Computed values

Compound, Symmetry, Functional, Formation energy [eV per atom]
CaIn₂Bi, "P4/mmm, #123", LAK, -0.35